DFT results

With PET-MAD-S 1.6 (machine-learned potential), we obtain for orthorhombic ordered BaSrZn₀.₅Cd₀.₅ [Amm2, orthorhombic] an atomic volume of 42.1 Å^3/atom.

Calculations on Zr2ZnAgIn2 [P-6m2] with r2SCAN (remark: doubtful: the cell and its end members may not have kept one structure) yield an energy relative to the composition-weighted average of ZrAgIn and ZrZnIn in their P63/mmc forms of 5.100 meV/atom.

Calculations on SrSnSeO6 [P312] (on the lattice of SrSnTeO6) with HSE06 yield a calculated direct gap Eg,dir of 3.795 eV.

Calculations on trigonal Th₂N₂Se [P3̄m1, trigonal] (uniaxial strain ∥ [11̄00]: +1%) with PBEsol+SOC yield an atomic volume of 19.7 Å^3/atom.